Computed values

[PBEsol] C49 HfSi2, (001) surface, 9.1 Å slab: surface energy σ = 1.7 J/m^2
[LDA] FeSi-type CoSi, (001) surface, 11.0 Å slab (remark: doubtful: it includes the strain energy of another functional's geometry): surface energy σ = 2.4 J/m^2
[PBE] GeTe (Pnma, No. 62), (100) surface, 12.0 Å slab: surface energy σ = 0.1 J/m^2
[PET-OMat-S (machine-learned potential)] CrN (P-6m2, No. 187), (11-20) surface, 4.0 Å slab: surface energy σ = 2.5 J/m^2
[PET-OMAD-S (machine-learned potential)] MnP-type PtGe (Pnma), (010) surface, 3.7 Å film: surface energy σ = 1.0 J/m^2
[PET-MAD-S 1.6 (machine-learned potential)] Sc2InN3 (Immm, No. 71), (010) surface, 9.1 Å slab: surface energy σ = 1.2 J/m^2
[PET-MAD-S 1.6 (machine-learned potential)] ZnSnAsSb (R3m, No. 160), (11-20) surface, 6.4 Å slab: surface energy σ = 0.6 J/m^2
[r2SCAN] CuZn2As2O8 (P-1, No. 2), (001) surface, 18.8 Å slab: surface energy σ = 0.4 J/m^2
[PBEsol] Ti4VN5 (Immm, No. 71), (001) surface, 22.2 Å slab: surface energy σ = 3.0 J/m^2
[PBEsol] InAl2SbAs2 (Imm2, No. 44), (100) surface, 6.3 Å slab: surface energy σ = 0.7 J/m^2
[PBEsol] Pt3In2 (P6_3/mmc, No. 194), (0001) surface, 20.6 Å slab: surface energy σ = 1.2 J/m^2
[PBEsol] rutile-type SiO2, (100) surface, 10.5 Å slab: surface energy σ = 1.3 J/m^2 [experiment: SiO2 (phase not stated): mean surface energy 0.307 J/m² (silica)]
[PBE] TaMo (Cmmm, No. 65), (100) surface, 11.3 Å slab: surface energy σ = 3.2 J/m^2
[EAM (force field)] face-centered cubic Co, (111) surface, 14.2 Å slab: surface energy σ = 2.0 J/m^2 [experiment: Co (Fm-3m): mean surface energy 2.282 J/m² (high temperature, near melting point)]
[LDA] Ni3Bi4 (C2/m, No. 12), (001) surface, 16.6 Å slab (remark: doubtful: it includes the strain energy of another functional's geometry): surface energy σ = 0.8 J/m^2
[MACE-MPA-0 (machine-learned potential)] Ti2Ni2GeSi (Pmn2_1, No. 31), (100) surface, 5.5 Å slab: surface energy σ = 2.2 J/m^2
[PBE] Ru2GeSi (P2_1, No. 4), (100) surface, 14.3 Å slab (remark: doubtful: it includes the strain energy of another functional's geometry): surface energy σ = 1.7 J/m^2
[PET-OMat-S (machine-learned potential)] SnGe2SeTe2 (Cm, No. 8), (010) surface, 8.5 Å slab: surface energy σ = 0.2 J/m^2
[PBE] Ti2CN (C2/m, No. 12), (010) surface, 6.0 Å slab (remark: doubtful: it includes the strain energy of another functional's geometry): surface energy σ = 3.3 J/m^2
[MACE-MPA-0 (machine-learned potential)] NbW2Mo3 (Amm2, No. 38), (010) surface, 9.0 Å slab: surface energy σ = 3.0 J/m^2
[PBEsol] Ag3O4 (P2_1/c, No. 14), (010) surface, 4.6 Å slab: surface energy σ = 1.1 J/m^2
[PET-OMat-S (machine-learned potential)] FeNiB2 (Pmn2_1, No. 31), (100) surface, 9.2 Å slab: surface energy σ = 2.8 J/m^2
[r2SCAN] ilmenite NiTiO3 (R-3), (0001) surface, 9.2 Å film: surface energy σ = 1.2 J/m^2
[PBE] InGaO3 (R-3, No. 148), (0001) surface, 9.4 Å slab (remark: doubtful: it includes the strain energy of another functional's geometry): surface energy σ = 1.1 J/m^2